Task: estimate the r2SCAN+rVV10 result for Au3NbTe4 (space group P-3m1).
Answer: mass per unit volume 9.80 g/cc, formation energy with respect to competing phases 143 meV per atom, cohesive energy (E_coh) 3.63 eV/atom and density of states at the Fermi energy 0.52 per eV per atom

Task: estimate the DFT (r2SCAN) result for Th3RhIr2P3 (space group P63/mmc).
Answer: enthalpy of formation -1.41 eV/atom

Task: estimate the r2SCAN+U result for La2MgMnO6 (space group R-3).
Answer: computed minimum vertical gap between the valence and conduction bands 3.06 eV

Task: estimate the DFT (r2SCAN) result for Gd2AuON (space group P3m1).
Answer: enthalpy of formation -2.01 eV/atom

Q: What does DFT-PBE give for La6Ge3I5 (space group C2/m)?
A: The enthalpy of formation is -1.26 eV/atom.

Q: What does r2SCAN+U give for K14Co8O23 (space group C2/m)?
A: The enthalpy of formation is -1.38 eV/atom.

Q: What does BEEF-vdW give for scheelite-type SrZnF4 (compare: mixture)?
A: The DFT formation energy E_form (BEEF-vdW) is -3.276 eV/atom, the standard deviation σ_BEEF of the formation energy E_f is 0.256 eV/atom, the ensemble error estimate for the energy with respect to the mixture of competing phases is 31 meV per atom and the ensemble fraction with E < E(competing-phase mixture) is 69 %.

Task: estimate the DFT (r2SCAN) result for Pt5AgP (space group P4/mmm).
Answer: K0 222 GPa

Q: What does DFT (r2SCAN) give for AgAsF6 (space group R-3)?
A: The net magnetization is 0.00 μB/atom.

Q: What does DFT (r2SCAN) give for Li5AuO4 (space group I-4)?
A: The mass per unit volume is 5.09 g/cc and the cohesive energy (E_coh) is 3.88 eV/atom.

Q: What does DFT-PBE give for LuOs2 (space group Fd-3m)?
A: The mass per unit volume is 17.45 g/cc, the cohesive energy (E_coh) is 7.29 eV/atom and the density of states at the Fermi energy is 1.14 per eV per atom.

Q: What does DFT (r2SCAN) give for LuScFe6B4 (space group P6/mmm)?
A: The computed bandgap energy is 0.00 eV.